DFT results

When an S atom (in C2H5S; bonded to C, and to 2 Zr of the surface) of reacted EtSH (split into C2H5S (on Zr) and H (on O)) on pristine (001) facet of m-ZrO2 (areal coverage of 0.93 per square nanometer) is calculated with r²SCAN+rVV10 (remark: the surface is metastable, as it has a lower form; other products may be lower), the internuclear distance of the sulfur-carbon bond is 1.83 angstrom, the d_min(S_ads–Zr_surf) is 2.68 angstrom, the longest S–Zr(surf) bond length is 2.71 angstrom and the vertical distance above the highest heavy atom of the adsorbate-free surface is 1.1 angstrom.